Formula  Symmetry  Case  Method  Result
Sc2SiO5  Pnma  -  HLE17  calculated smallest direct gap 4.335 eV
tetragonal CHN  I4mm  -  HSE06+D3  calculated smallest direct gap 8.810 eV
C22H12S2  P21  -  B3PW91  calculated smallest direct gap 2.661 eV
HI3  P21/m  at 1.5 GPa  HSE06+D3  calculated smallest direct gap 1.404 eV
C6H6N2O4S  Cc  [001], [010] shear strain component = +1.5%  HSE06+D3  calculated smallest direct gap 3.924 eV; energy relative to the unstrained cell 0.008 meV/atom; shear stress 0.063 GPa
Ca2TeF2  P-3m1  -1.5% biaxial strain in the (11-20) plane  HSE  calculated smallest direct gap 2.477 eV; energy relative to the unstrained cell 2.915 meV/atom; mean in-plane stress, positive in tension -1.501 GPa
In6PAs5  R3  -  HSE  calculated smallest direct gap 0.629 eV; median energy of the optical transitions 4.246 eV
InAl6P7  R3m  under uniaxial strain of -2% in the [11-20] direction  HSE  calculated smallest direct gap 2.822 eV; energy relative to the unstrained cell 3.544 meV/atom; uniaxial stress, positive in tension -2.682 GPa
Mg2CuAlS4  I-42m  on the lattice of Mg2CuAlSe4  r²SCAN  calculated smallest direct gap 1.786 eV
NbOBr2  C2  -  r²SCAN+rVV10  calculated smallest direct gap 1.343 eV
Hf2TiS4Se2  Cm  +1% biaxial strain in the (001) plane  HSE06+D3  calculated smallest direct gap 1.215 eV; energy relative to the unstrained cell 1.955 meV/atom; mean in-plane stress, positive in tension 1.560 GPa
Cs2Rb2KCuP2  R-3m  -  GGA-PBEsol  calculated smallest direct gap 1.044 eV